Computed values

At the r²SCAN with HSE06 band edges level, As_In in ordered In₀.₅Al₀.₅P [P-4m2] (remark: such peaks were too low in GaN) shows an emission peak if radiative (electron capture at charge +1) of 0.99 eV.
At the r²SCAN with HSE06 band edges level, Cr_Al in ordered Ga₀.₂₅Al₀.₇₅P [P-43m] (alloy with ordered site occupancies) (remark: such peaks were too low in GaN; this method missed its lab check on levels) shows an emission peak if radiative (electron capture at charge +1) of 1.29 eV.
At the r²SCAN with HSE06 band edges level, Tiᵢ in ordered In₀.₂₅Al₀.₇₅P [P-43m] (alloy with ordered site occupancies) (remark: a lower state may be missing; such peaks were too low in GaN) shows an emission peak if radiative (electron capture at charge +2) of 1.37 eV.